DFT results

| Compound | Symmetry | Case | Functional | Mean atomic volume [Å³ per atom] |
|---|---|---|---|---|
| YNbSe4 | I4_1/a | under 4 GPa pressure | HSE06 hybrid DFT | 24.7 |